Computed values

harmonic transition-state theory on optB88-vdW//rev-vdW-DF2 gives the reaction Ru(PhEt)(chd)* → Ru(cyclo[C(CH2CH2)CHCHCHCHCH])(chd)* + H* on Ru(10-15) precovered with 5.9 CO per nm² (1.69 nm² cell, PhEt: ethylbenzene, chd: 1,3-cyclohexadiene) (remark: the same calculation in rev-vdW-DF2 missed its lab check on clean surfaces' barriers; may be too fast, as any rise to the separated fragments isn't counted) a log10 of the reaction probability per collision from the gas (300 °C, if the layer doesn't block it) of 0.0.
PBEsol ΔSCF on HSE06 geometries gives an O atom (bonded to 2 Ge at 1.74 to 1.77 Å with an angle of 132°; 3.3 Å from the defect's centre; 0.6 Å into the amorphous GeO2 from the interface) at a Ge dangling bond (backed by three Ge) (charge 0; spin moment 1 μB; 0.9 Å into the Ge from the interface) in a stack of GeO2 on Ge(110) (remark: atoms' shifts narrowly missed their lab check; one small model of the interface) an initial-state part of the O 1s shift (relative to the mean line inside the amorphous GeO2 without the defect) of -0.23 eV and a final-state (screening) part of the O 1s shift (relative to the mean line inside the amorphous GeO2 without the defect) of -0.82 eV.
r²SCAN+rVV10 gives rock-salt MgO co-substituted on the Mg site by 1 Ga and 1 Li in 16 formula units (lowest-energy configuration found, relaxed to zero stress, space group I4/mmm) (remark: not checked against measurements) a mean bond length of Mg of 2.089 Å, a shortest bond of Mg of 2.043 Å, an effective coordination number of Mg of 6, a largest displacement of Mg from its ideal site of 0.05 Å, a mean bond length of Li of 2.157 Å and a shortest bond of Li of 2.135 Å.
r2SCAN meta-GGA gives an interstitial palladium atom in sinoite (Si2N2O) (in the most stable geometry along its diffusion pathway) (remark: not checked against measurements) a relaxation volume (charge 0) of 3.6 Å³.
ωB97X-D3(BJ) gives the reactant complex of the gas-phase oxidative addition Ir(acac)(cod) + N2H4 → Ir(acac)(NH2)2(cod) (singlet; acac: acetylacetonate, cod: 1,5-cyclooctadiene) an entropy at 298 K and 1 bar relative to the separated reactants of -163.1 J/(mol K) and a total Hirshfeld charge on the first reactant's atoms of -0.18 e.
HSE06 on r²SCAN geometries gives an O atom (bonded to 4 In at 2.13 to 2.28 Å) (the higher in coupling of 2 such) in amorphous In-Ga-Zn oxide (In:Ga:Zn = 10:1:1) (defect-free, quenched sample 6) (remark: such values missed their lab check; a learned potential made the glass) a quadrupole coupling C_Q of ¹⁷O of 1.54 MHz.
HSE06 hybrid DFT gives Ga on Zr's site next to Ta on Zr's site in monoclinic ZrO2 (space group P21/c) (charge +1, spin 1/2, about C1 symmetry, nucleus: O with 1 Ga at 2.15 Å and 2 Zr at 2.27 to 2.30 Å, with the most spin) (remark: a lower, rearranged state exists) an isotropic ¹⁷O hyperfine coupling a of -48.8 MHz, an axial ¹⁷O hyperfine coupling b (A∥ = a + 2b) of -129 MHz, a quadrupole coupling eQVzz/h of ¹⁷O of -14.5 MHz, a field-gradient asymmetry η of 0.26, a net spin on the atom (in its Voronoi cell) of 0.892 electrons and a net s spin on the atom (in its PAW sphere) of 0.013 electrons.
r2SCAN meta-GGA predicts that Zr-doped GaN (P63mc, 6.25% of Ga sites substituted, 2.7×10²¹ cm⁻³) (periodic charge-neutral doping, pristine r2SCAN lattice constants, SOC not included) (remark: not checked against measurements; the band is ill-defined, so it's taken as rigid; dopant states pin the Fermi level, so the carrier count is an estimate) has a Fermi level above the conduction band edge of 1.557 eV.
LAK on r²SCAN geometries gives an In atom (bonded to 5 O; to 6 O without the defect; 2.86 Å from the defect) at interstitial H (charge -1; as a hydroxyl; nearest metals Zn at 2.4 Å, Ga at 2.4 Å, Ga at 2.5 Å, Ga at 2.7 Å and In at 2.9 Å) in amorphous In-Ga-Zn oxide (In:Ga:Zn = 3:2:1) (remark: such values missed their lab check, which had only other elements; a learned potential made the glass; metals trap two of the electrons, and in HSE06 such forms are almost never as stable as charge +1; includes a lasting rearrangement of the glass) a quadrupole coupling C_Q of ¹¹⁵In of -300 MHz.
optB88-vdW//rev-vdW-DF2 predicts that the Al(CH3)2Cl* + CuCl* → Al(CH3)2Cl2* + Cu* reaction on η2-phase CuAl(001) (Al/Cu-terminated, b < c < a) (remark: this method puts whole depositions too far uphill) has a reaction energy (each species adsorbed separately) of 0.27 eV.
r²SCAN+rVV10 gives an unsupported (100) nanosheet of 8 cation layers taken from cubic rock-salt GaN (Fm-3m) (2×2 slab, coverage of 3 H2O per 36 Å² on each face) (remark: not checked against measurements; it may have no barrier to the lower form; only metastable) a change from the bulk in the spacing between cation layers 1 and 2 (counted from the surface, mean of both faces) of 2.0 %, a change from the bulk in the spacing between cation layers 2 and 3 (counted from the surface, mean of both faces) of -0.1 %, a change from the bulk in the spacing between cation layers 3 and 4 (counted from the surface, mean of both faces) of -0.1 % and a change from the bulk in the spacing between cation layers 4 and 5 (counted from the surface, mean of both faces) of -0.2 %.
LAK on r²SCAN geometries gives an In atom (neighbours O at 2.11, 2.21, 2.23, 2.24 and 2.26 Å; nearest metal Zn at 2.96 Å; 1.99 Å from the defect) at an O vacancy holding one H (charge 0; as H on metal; the missing O was bonded to 3 In; nearest metals In at 1.8 Å, In at 2.0 Å, In at 2.2 Å, Zn at 3.1 Å and Zn at 3.3 Å) in amorphous InGaZnO4 of low density (4.75 g/cm³) (remark: not checked against measurements; a learned potential made the glass; it may ionize in a larger cell; the isotropic part lacks core polarization; this form is never the stable one in HSE06) an isotropic ¹¹⁵In hyperfine coupling of 1464 MHz, a principal ¹¹⁵In hyperfine value (smallest in size) of 1411 MHz, a principal ¹¹⁵In hyperfine value (middle in size) of 1416 MHz and a principal ¹¹⁵In hyperfine value (largest in size) of 1564 MHz.